[PET-OMat-S (machine-learned potential)] monoclinic GaBAl2N4 (#6) (remark: doubtful: the cell and its end members may not have kept one structure): energy of mixing from GaAlN2 and BAlN2 in the Pmn21 structure = 62.73 meV/atom